Calculations on F⁺ fragment ion production via e⁻ + PtOF → PtO + F⁺ + 2e⁻ in the gas phase with PBE0-D3(BJ)//ωB97X-D3(BJ) (remark: not checked against measurements; a ground state's spin is unsure) yield a thermodynamic energy threshold E_thr at 0 K of 21.33 eV.

With r2SCAN-D4//ωB97X-D3(BJ), we obtain for the gas-phase dissociative electron attachment e⁻ + MnMe(CO)3 → MnMe(CO)2⁻ + CO (remark: not checked against measurements; the double hybrid and the other functionals disagree; a ground state's spin is unsure) a thermodynamic energy threshold E_thr at 0 K of 0.05 eV.

Calculations on the gas-phase electron-impact dissociative ionization e + ZnH(OH) → ZnH⁺ + OH + 2e with B2GP-PLYP-D3(BJ)//ωB97X-D3(BJ) (remark: not checked against measurements) yield a thermodynamic energy threshold E_thr at 0 K of 12.22 eV.

With B2GP-PLYP-D3(BJ)//ωB97X-D3(BJ), we obtain for the dissociative attachment process e + AsCl2(NCO) → Cl + AsCl(NCO)⁻ in the gas phase (remark: not checked against measurements) a thermodynamic energy threshold E_thr at 0 K of 1.33 eV.

Calculations on the ion-pair process e⁻ + Ru(C2H4)(CO) → [Ru(CO)]⁻ + [C2H4]⁺ + e⁻ (gas phase) with PBE0-D3(BJ)//ωB97X-D3(BJ) (remark: not checked against measurements; a ground state's spin is unsure) yield a thermodynamic energy threshold E_thr at 0 K of 10.66 eV.

Calculations on the gas-phase ion-pair formation e⁻ + AlCl(NHtBu) → Al(NHtBu)⁺ + Cl⁻ + e⁻ with r2SCAN-D4//ωB97X-D3(BJ) (remark: not checked against measurements) yield a thermodynamic energy threshold E_thr at 0 K of 7.61 eV.

With CCSD(T)//ωB97X-D3(BJ), we obtain for the gas-phase dissociative electron attachment e⁻ + GeCl2(NH2)2 → GeCl2(NH2)⁻ + NH2 (remark: not checked against measurements) a thermodynamic energy threshold E_thr at 0 K of 0.60 eV.

With ωB97M-V//ωB97X-D3(BJ), we obtain for the gas-phase dissociative ionization e⁻ + AlMe2(vinyl) → AlMe(vinyl) + CH3⁺ + 2 e⁻ (remark: not checked against measurements) a thermodynamic energy threshold E_thr at 0 K of 13.40 eV.

With ωB97M-V//ωB97X-D3(BJ), we obtain for the gas-phase ion-pair formation e⁻ + Rh(EtCp)2 → Rh(EtCp)⁺ + EtCp⁻ + e⁻ (remark: not checked against measurements) a thermodynamic energy threshold E_thr at 0 K of 8.39 eV.

With PBE0-D3(BJ)//ωB97X-D3(BJ), we obtain for the gas-phase dissociative ionization e⁻ + AlHMeCl → AlHMe + Cl⁺ + 2 e⁻ (remark: not checked against measurements) a thermodynamic energy threshold E_thr at 0 K of 18.06 eV.

With PBE0-D3(BJ)//ωB97X-D3(BJ), we obtain for the gas-phase dissociative ionization e⁻ + RuBr2(CO)4 → RuBr(CO)4 + Br⁺ + 2 e⁻ (remark: not checked against measurements) a thermodynamic energy threshold E_thr at 0 K of 14.36 eV.

Calculations on H⁻ production by DEA to gas-phase SiH3F with SiH2F as the neutral fragment with CCSD(T)//ωB97X-D3(BJ) (remark: not checked against measurements) yield a thermodynamic energy threshold E_thr at 0 K of 3.29 eV.